Simulation summary

Calculations on the band of the scissor of GeH2 bonded to two Ge (mixed with the scissor of GeH2 bonded to Ge; one mode per cell) at the reacting site after the step Ge2H6(g) → Ge2H5* + H* (at the two atoms of one dimer (bare Si and bare Ge)) on clean 2×1-reconstructed Si(001) surface (cell area 2.4 nm²) with rev-vdW-DF2 (remark: the product may have lower forms) yield a harmonic vibrational frequency of 817 cm⁻¹.
Calculations on the band of the symmetric Ru-C stretch of CH bonded to two C and Ru (mixed with the skeletal bend at Ru bonded to seven C and O; one mode per cell) at the reacting site before the step O-Ru(C5H5)(CO)2* + H2O → O-Ru(OH)(CO)2* + CpH (earlier: RuCpEt(CO)2 binds at O-H and loses Et as C2H6) on α-cristobalite SiO2(101) with 4.9 single silanols per nm² (1.6 nm² cell) with r2SCAN+rVV10 (remark: such values missed their lab check in r2SCAN+rVV10; less sure, as it couples to atoms that were held) yield a harmonic vibrational frequency of 310 cm⁻¹ and a vibrational wavenumber in the harmonic approximation with hydrogen exchanged for deuterium of 295 cm⁻¹.
With PBEsol, we obtain for the band of the bend of CH bonded to two C (mixed with the bend of CH bonded to two C and two Co; the highest in wavenumber of 3 such; one mode per cell) at the reacting site after the step aniline → NHPh* + H* (aniline dissociates at a bond to H) on bare cobalt (0001) substrate (cell area 0.8 nm²) (remark: such values missed their lab check in r2SCAN+rVV10; the product may have lower forms) a harmonic vibrational frequency of 945 cm⁻¹.
With rev-vdW-DF2, we obtain for the band of the antisymmetric C-H stretch of CH3 bonded to C (the 3rd highest in wavenumber of 3 such; one mode per cell) at the reacting site after the step ZnEt2 → ZnEt* + Et* on bare rhodium (111) substrate (cell area 1.0 nm²) (remark: such values missed their lab check in r2SCAN+rVV10; the product may have lower forms) a harmonic vibrational frequency of 2910 cm⁻¹.
Calculations on a gain peak (mostly the N-H stretch of hydrogen-bonded NH2 bonded to Si) in the infrared difference spectrum (after less before, reacting groups only, field normal to the surface, 20 cm-1 line width) of the step N-HfCl2(NH2)* + NH3 → N-HfCl(NH2)2* + HCl (earlier: HfCl4 binds at N-H and loses Cl as HCl, then NH3 replaces the grafted group's Cl with NH2, releasing HCl) on β-Si3N4(0001) with 6.0 NH2 and 6.0 NH per nm² (1.5 nm² cell) with r2SCAN+rVV10 (remark: such values missed their lab check in r2SCAN+rVV10; the product may have lower forms) yield a harmonic vibrational frequency of 3282 cm⁻¹.
Calculations on As on B's site next to interstitial H in cubic BAs [F-43m] (charge -1, C3v symmetry, local vibrational mode: the 2nd highest of 2, a bend or wag of H across its bond to As, 2-fold degenerate) with PBEsol at r2SCAN's lattice yield a harmonic wavenumber for a supercell of 64 lattice sites with single-k-point sampling of 919 cm⁻¹.
Calculations on the band of the O-H stretch of hydrogen-bonded OH bonded to two Hf (3 modes per cell) at the reacting site before the step O-H* + TiCl4 → O-TiCl3* + HCl on HfO2(-111) (monoclinic, hydroxylated, terminal OH 2.3/nm², bridging OH 2.3/nm²) (cell area 1.3 nm²) with PBEsol (remark: such values missed their lab check in r2SCAN+rVV10) yield an intensity-weighted band center in the harmonic approximation of 2681 cm⁻¹.
Calculations on N on O's site next to Ti on In's site in bixbyite In2O3 [Ia-3] (charge 0, C1 symmetry, local vibrational mode: the highest of 3, mainly a stretch of Ti-N) with PBEsol at r2SCAN's lattice (remark: its lab check passed, but had no case like this; the structure may be metastable in r2SCAN) yield a harmonic frequency of 741 cm⁻¹.
With PBEsol at r2SCAN's lattice, we obtain for Al incorporated on the Sn sublattice complexed with N incorporated on the O sublattice in rutile SnO2 [P42/mnm] (charge +4, C1 symmetry, local vibrational mode: the 2nd highest of 6 found about its light atoms, an asymmetric O-N-O stretch) (remark: its lab check passed, but had no case like this; the defect has a further local mode, which wasn't calculated) a harmonic frequency of 1158 cm⁻¹.
With r2SCAN, we obtain for N incorporated on the P sublattice complexed with Zn incorporated on the Ga sublattice in 3C-GaP (charge -1, C3v symmetry, local vibrational mode: the highest of 2, 2-fold degenerate) a harmonic frequency of 522 cm⁻¹, a harmonic wavenumber for a supercell of 64 lattice sites with single-k-point sampling of 523 cm⁻¹ and a harmonic wavenumber after ¹⁴N → ¹⁵N isotopic substitution at the defect N atom of 506 cm⁻¹.
With r2SCAN, we obtain for an O interstitial defect in wurtzite GaN (charge -2, C3v symmetry, local vibrational mode: the highest of 3 found about its light atoms, degenerate) a harmonic frequency of 864 cm⁻¹, a harmonic vibrational frequency with ¹⁸O substituted for ¹⁶O at the defect O atom of 859 cm⁻¹ and a harmonic LVM frequency for ¹⁵N instead of ¹⁴N at one nitrogen located 2.36 Å from the defect oxygen of 841 cm⁻¹.
With r2SCAN, we obtain for Si incorporated on the Zr sublattice complexed with a F interstitial defect in monoclinic ZrO2 (charge -1, C1 symmetry, local vibrational mode: the 3rd highest of 4) (remark: its lab check passed, but had no case like this) a harmonic frequency of 962 cm⁻¹, an ω_harm (defect ²⁸Si → ³⁰Si) of 954 cm⁻¹ and a ¹⁸O-labelled mode wavenumber in the harmonic approximation (label replacing one ¹⁶O at 1.60 Å from the Si of the defect) of 938 cm⁻¹.
With r2SCAN+rVV10, we obtain for the band of the C-H stretch of CH3 bonded to N (the higher in wavenumber of 2 such; 2 modes per cell) at the reacting site after the step SiMe3* → SiMe2* + Me* (earlier: SiMe3(NMe2) dissociates at its bond to NMe2) on bare iridium (111) substrate (cell area 1.0 nm²) (remark: such values missed their lab check in r2SCAN+rVV10; the product may have lower forms) an intensity-weighted band center in the harmonic approximation of 3010 cm⁻¹, an anharmonic wavenumber estimated from a Morse potential of 2844 cm⁻¹ and a vibrational wavenumber in the harmonic approximation with hydrogen exchanged for deuterium of 2204 cm⁻¹.
With RPBE, we obtain for S at a substitutional site complexed with an O interstitial defect in diamond-cubic Ge [Fd-3m] (at the measured lattice, charge +2, Cs symmetry, local vibrational mode: the 2nd highest of 3) a harmonic wavenumber for a supercell of 64 lattice sites with single-k-point sampling of 435 cm⁻¹.
Calculations on the band of the C-C stretch of CH bonded to two C and Ru (mixed with the bend of CH bonded to two C and Ru; the higher in wavenumber of 2 such; 2 modes per cell) at the reacting site after the step RuCp2 → Ru(C5H5)* + C5H5* on bare molybdenum (110) substrate (cell area 1.1 nm²) with PBEsol (remark: such values missed their lab check in r2SCAN+rVV10; the product may have lower forms) yield an intensity-weighted band center in the harmonic approximation of 1352 cm⁻¹.
Calculations on Mg incorporated on the Ga sublattice complexed with O incorporated on the As sublattice in cubic GaAs (charge 0, Cs symmetry, local vibrational mode: the highest of 4, shared by the defect's Mg and O) with HSE06 at r2SCAN's lattice yield a harmonic wavenumber for a supercell of 64 lattice sites with single-k-point sampling of 481 cm⁻¹.